At the DFT-HSE06 level, near-interfacial O_i defect in an a-HfO₂/a-In₃GaZn₂O₈ stack (interface 2, 0.8 Å inside the a-HfO₂, the 0 charge state binding to 3 Hf and 1 Zn, the -2 state to 3 Hf and 1 Zn) (remark: one site in one model; this method missed its lab check) shows a (0/-2) charge transition level above the VBM of amorphous In₃GaZn₂O₈ of 1.92 eV, an E_CBM(a-In₃GaZn₂O₈) − ε(0/-2) of 0.34 eV, a (0/-2) charge transition level above the VBM of amorphous HfO₂ of 1.88 eV and an E_CBM(a-HfO₂) − ε(0/-2) of 3.67 eV.
According to TASK, near-interfacial O_i defect in an a-Al₂O₃/a-In₃GaZn₂O₈ stack (located 2.9 Å from interface 2 within a-Al₂O₃, at q = +2 bonded to 2 Al + 1 In, at q = -2 bonded to 2 Al + 1 Zn) (remark: one site in one model; one charge is only metastable; the glass itself may hold the carrier; the defect moves or rebonds away from this site; the same calculation in HSE06 missed its lab check) has a (+1/0) charge transition level above the VBM of amorphous In₃GaZn₂O₈ of -0.05 eV.